crystal	case	theory	remark	harmonic wavenumber (intensity-weighted mean) [cm-1]
α-cristobalite SiO₂(101) with a single-silanol density of 4.9 nm⁻²	band of the O-H stretch of hydrogen-bonded OH bonded to Si (2 modes per cell) at the reacting site after the step O-MoCl4* + N2H4 → O-MoCl3(NHNH2)* + HCl (earlier: MoCl5 binds at O-H and loses Cl as HCl), slab model with a cell area of 1.6 nm²	PBEsol	such values missed their lab check in r2SCAN+rVV10; the product may have lower forms	3368